Task: estimate the HSE06 (relaxed in HSE06) + transition-state theory with r2SCAN prefactors result for H interstitial in an amorphous In-Ga mixed oxide (In:Ga = 1:5 by moles of metal) (per-site values, averaged) (remark: a learned potential made the glass; not checked against measurements; a larger cell would probably lower r2SCAN's barrier at some sites).
Answer: log10 of the hop rate (s⁻¹) for the lowest-barrier jump of metal-bound H to form a hydroxyl, charge state -1, 100 °C -1.9

Q: What does HSE06 (relaxed in HSE06) + transition-state theory with r2SCAN prefactors give for substitutional hydrogen on an oxygen site, H_O, in amorphous indium aluminum zinc oxide (In:Al:Zn = 3:1:2) (per-site values, averaged) (remark: a learned potential made the glass; not checked against measurements; in r2SCAN it would probably ionise first at some sites)?
A: The log10 of the hop rate (s⁻¹) for the lowest-barrier jump of metal-bound H to form a hydroxyl, charge state +1, 100 °C is 0.8, the log10 of the hop rate (s⁻¹) for the lowest-barrier jump of metal-bound H to form a hydroxyl, charge state +1, 250 °C is 4.2 and the log10 of the hop rate (s⁻¹) for the lowest-barrier jump of metal-bound H to form a hydroxyl, charge state +1, 400 °C is 6.2.

Task: estimate the HISS + transition-state theory with r2SCAN prefactors result for (N₂)_i in amorphous In–Ga–Zn–O (In:Ga:Zn = 2:3:1) (mean over sites next to voids) (remark: a learned potential made the glass; not checked against measurements; a lower hop is often missed; one hop doesn't show how mobile it is).
Answer: lg of the lowest-barrier N₂ hop rate in s⁻¹ at 100 °C and charge 0 -16.8, lg of the lowest-barrier N₂ hop rate in s⁻¹ at 250 °C and charge 0 -8.4 and lg of the lowest-barrier N₂ hop rate in s⁻¹ at 400 °C and charge 0 -3.7

Q: What does HISS + transition-state theory with r2SCAN prefactors give for substitutional hydrogen on an oxygen site, H_O, in amorphous indium gallium zinc oxide (In:Ga:Zn = 1:2:1) (per-site values, averaged) (remark: a learned potential made the glass; not checked against measurements; in r2SCAN it would probably ionise first at some sites)?
A: The common logarithm of the jump frequency in s⁻¹ for the lowest-barrier H migration step among metal cations, charge state +1, at 400 °C is 0.7.

Q: What does HISS + transition-state theory with r2SCAN prefactors give for interstitial H in amorphous In-Ga-Sn oxide (In:Ga:Sn = 4:1:1) (mean over sites) (remark: a learned potential made the glass; not checked against measurements; in r2SCAN it would probably ionise first at most sites)?
A: The common logarithm of the jump frequency in s⁻¹ for the lowest-barrier H migration step among metal cations, charge state -1, at 100 °C is 0.5, the common logarithm of the jump frequency in s⁻¹ for the lowest-barrier H migration step among metal cations, charge state -1, at 250 °C is 4.2 and the common logarithm of the jump frequency in s⁻¹ for the lowest-barrier H migration step among metal cations, charge state -1, at 400 °C is 6.2.

Q: What does HSE06 (relaxed in HSE06) + transition-state theory with r2SCAN prefactors give for interstitial H in amorphous In-Sn-Zn-O with an In:Sn:Zn atomic ratio of 1:1:1 (per-site values, averaged) (remark: a learned potential made the glass; not checked against measurements; only 5 of 18 sites gave a value; a larger cell would probably lower r2SCAN's barrier at some sites)?
A: The log10 of the hop rate (s⁻¹) for the lowest-barrier jump of metal-bound H to form a hydroxyl, charge state -1, 100 °C is 5.3, the log10 of the hop rate (s⁻¹) for the lowest-barrier jump of metal-bound H to form a hydroxyl, charge state -1, 250 °C is 7.5 and the log10 of the hop rate (s⁻¹) for the lowest-barrier jump of metal-bound H to form a hydroxyl, charge state -1, 400 °C is 8.7.

Task: estimate the HISS + transition-state theory with r2SCAN prefactors result for substitutional hydrogen on an oxygen site, H_O, in amorphous indium gallium zinc oxide (In:Ga:Zn = 3:2:1) (per-site values, averaged) (remark: a learned potential made the glass; not checked against measurements; in r2SCAN it would probably ionise first at some sites; leaves out hops that are too fast for the theory, which lowers the mean).
Answer: common logarithm of the jump frequency in s⁻¹ for the lowest-barrier H migration step among metal cations, charge state +1, at 400 °C 0.8

Q: What does HSE06 + transition-state theory with r2SCAN prefactors give for hydrogen interstitial in low-density a-InGaZnO₄ with a density of 5.53 g cm⁻³ (per-site values, averaged) (remark: a learned potential made the glass; not checked against measurements)?
A: The common logarithm of the proton jump frequency in s⁻¹ from one O to another over the lowest barrier, charge state +1, at 100 °C is 4.4 and the common logarithm of the proton jump frequency in s⁻¹ from one O to another over the lowest barrier, charge state +1, at 250 °C is 6.8.

Task: estimate the r2SCAN + transition-state theory result for the V_O+H complex in a-InWO with In:W = 14:1 (per-site values, averaged) (remark: a learned potential made the glass; not checked against measurements; only 4 of 12 sites gave a value; in r2SCAN it would probably ionise first at some sites).
Answer: log10 of the lowest-barrier hop's rate per second (charge +1, the O about the H rearrange, at 100 °C) 7.7, log10 of the lowest-barrier hop's rate per second (charge +1, the O about the H rearrange, at 250 °C) 9.3 and log10 of the lowest-barrier hop's rate per second (charge +1, the O about the H rearrange, at 400 °C) 10.1